Simulation summary

Q: What does r2SCAN give for CsK2TeCl (Cmcm, #63)?
A: The Eg (r2SCAN, no SOC) is 2.30 eV.

Task: estimate the r²SCAN+U result for TiSb3(PO4)6 (R3, #146).
Answer: elastic modulus c15 4.2 GPa

Q: What does r2SCAN give for HfZr3Nb8 (R3m)?
A: The shear modulus μ is 25.8 GPa, the Young's modulus is 73.1 GPa, the Poisson ratio (ν) is 0.42, the crystallographic density Dx is 8.24 g/cm^3, the bulk modulus is 143 GPa and the universal anisotropy index A^U is 0.02.

Task: estimate the r2SCAN result for Sr4Zn2AlSi5 (P-6m2, #187).
Answer: L* 65, a* value 1, b* value -6 and CIELAB chroma C* 6

Task: estimate the r²SCAN+U result for Ca2TaVO6 (P-1, #2).
Answer: volume 11.7 Å3/atom

Q: What does r2SCAN give for MoPd6Cu (P4/mmm, #123)?
A: The shear modulus μ is 74.9 GPa, the Young's modulus is 199 GPa, the Poisson ratio (ν) is 0.33, the crystallographic density Dx is 11.4 g/cm^3, the bulk modulus is 197 GPa and the universal anisotropy index A^U is 0.89.

Task: estimate the r²SCAN+rVV10 result for TlAuTc2O8 (C2/m, #12).
Answer: volume 15.8 Å3/atom

Task: estimate the r2SCAN result for Ni4ZnGa (C2/m, #12).
Answer: Ni-3d N(EF) per eV per Ni atom 0.78, Zn-3d N(EF) per eV per Zn atom 0.017, Ga-4s N(EF) per eV per Ga atom 0.062 and Ga-4p N(EF) per eV per Ga atom 0.23